First-principles data

Compound	Symmetry	Case	Functional	Result
KNaSn	P63/mmc	-	r²SCAN+rVV10	net moment 0.00 μB/atom
NbTe4I	C2/c	-	r²SCAN+D4	exfoliation energy 14.7 meV/Å²
KLa2CuTeS3	Cmcm	-	HSE06 hybrid DFT	calculated least direct gap 1.33 eV
CuSnSbSe3	Pmn2_1	-	r2SCAN meta-GGA	volume 27.3 Å³/atom
CsAuF4	I-4m2	-	r2SCAN meta-GGA	electronic permittivity 1.90; lowest optical vibration at Γ 50 cm⁻¹; highest vibration at Γ, with the longitudinal shift 621 cm⁻¹
LuCoC2	Amm2	-	r²SCAN+rVV10	volume 11.2 Å³/atom
Nb7Pt	F4_132	-	r2SCAN meta-GGA	net moment 0.00 μB/atom
RbSbCl3F	P21/m	-	r2SCAN meta-GGA	net moment 0.00 μB/atom
Cs2PdBr6	P-3m1	-	r²SCAN+rVV10	volume 33.0 Å³/atom
YNi4P2	P4_2/mnm	-	r²SCAN+rVV10	volume 12.6 Å³/atom
K2ZnPb	Cmcm	carriers: electrons	PBEsol, with HSE06's band energies	electron mobility from full matrix elements, along the best axis 140 cm²/(V s); weighted electron mobility, the mobility times the density-of-states mass to the power 3/2 60 cm²/(V s); momentum relaxation time of electrons 31 fs; size of the Seebeck coefficient with 10¹⁸ electrons per cm³, by that model 440 μV/K; acoustic phonons' share of the electrons' resistance, to the nearest 5% 0.0 %; electrons' density-of-states mass on HSE06's bands 0.74 mₑ
K2Hf(AsO4)2	P-3	-	r2SCAN meta-GGA	density 3.98 g/cm³; energy above competing phases -7 meV/atom; cohesive energy 5.01 eV/atom